amorphous InGaZnO4, O atom (bonded to 1 In, 1 Ga and 2 Zn; 2.74 Å from the defect) at an O vacancy holding one H (charge +1; as H on metal; the missing O was bonded to 2 Ga and 2 Zn; nearest metals Zn at 1.7 Å, Ga at 1.7 Å, Ga at 2.3 Å, Zn at 2.6 Å and Zn at 3.6 Å) | LAK on r2SCAN geometries (remark: such values missed their lab check; a learned potential made the glass; the sign means little, as η is near 1) | quadrupole coupling C_Q of ¹⁷O 2.20 MHz